* LaMg₃ (100) (Fm3̄m) on a scandium fluoride (100) (Pm3̄m) substrate: r2SCAN+rVV10 d_min (film–substrate) 2.02 angstrom, interface dipole (ID) -0.988 eV
* Cs₃ScNb₂O₈ (P3̄m1, no. 164): r²SCAN magnetic moment per atom 0.0 μB/atom
* Fm-3m ScS(100) on P63/mmc Cr2AlC(0001): r2SCAN+rVV10 work of separation 2.59 J/m², d_min (film–substrate) 2.31 angstrom, contact potential difference Φ(ScS) − Φ(Cr₂AlC) -1.91 eV
* magnesium bromide (0001) (P3̄m1)/Si₃Ge (210) (P4̄m2) [diamond structure (310)] stack: r2SCAN+rVV10 with HSE06 band edges valence band offset Ev(MgBr₂) − Ev(Si₃Ge) -3.05 eV, conduction band offset Ec(MgBr₂) − Ec(Si₃Ge) 1.58 eV
* R-3c Ga2O3(0001) on R-3c TeO3(0001): r2SCAN+rVV10 with HSE06 band edges valence band offset Ev(Ga₂O₃) − Ev(TeO₃) 0.363 eV, conduction band offset Ec(Ga₂O₃) − Ec(TeO₃) 1.85 eV
* germanium/SiGe (Ge content 56.25%) heterojunction on Si₀.₄₃₇₅Ge₀.₅₆₂₅(001): HSE06+SOC conduction band offset Ec(Si₀.₄₃₇₅Ge₀.₅₆₂₅) − Ec(Ge) -0.186 eV, valence band offset Ev(Ge) − Ev(Si₀.₄₃₇₅Ge₀.₅₆₂₅) 0.456 eV, calculated energy gap of Ge 0.688 eV, calculated energy gap of Si₀.₄₃₇₅Ge₀.₅₆₂₅ 0.958 eV
* tungsten (111) (Im3̄m) on a TiW (111) (Fd3̄m) [bcc (111)] substrate, lattice match 2: r2SCAN+rVV10 work of separation 8.00 J/m², d_min (film–substrate) 2.73 angstrom, contact potential difference Φ(W) − Φ(TiW) -0.216 eV
* P63/mmc Tc(0001) on P42/mnm ZnF2(101): r2SCAN+rVV10 with HSE06 band edges (remark: this method failed a lab check: a barrier's change between two metals on one substrate) φBn 1.79 eV, φBp 4.36 eV
* scandium nitride (100) (Fm3̄m) on a zirconia (001) (P4₂/nmc) substrate: r2SCAN+rVV10 work of separation 1.85 J/m², d_min (film–substrate) 2.05 angstrom, interface dipole (ID) -1.55 eV
* titanium carbide (100) (Fm3̄m) on a magnesium orthosilicate (100) (Pnma) substrate: r2SCAN+rVV10 (remark: this method failed a lab check: work of separation) work of separation 1.15 J/m²
* Pt₂InSn (P6̄m2, no. 187): r²SCAN elastic shear modulus 41 GPa, modulus of elasticity 113 GPa
* β-Al₀.₂₅In₀.₂₅Ga₁.₅O₃/β-Al₁.₅In₀.₂₅Ga₀.₂₅O₃ heterojunction on β-Al₀.₅In₀.₂₅Ga₁.₂₅O₃(2̄01): a dielectric-dependent hybrid+SOC conduction band offset Ec(β-Al₁.₅In₀.₂₅Ga₀.₂₅O₃) − Ec(β-Al₀.₂₅In₀.₂₅Ga₁.₅O₃) 0.870 eV, calculated energy gap of β-Al₀.₂₅In₀.₂₅Ga₁.₅O₃ 5.00 eV, calculated energy gap of β-Al₁.₅In₀.₂₅Ga₀.₂₅O₃ 6.18 eV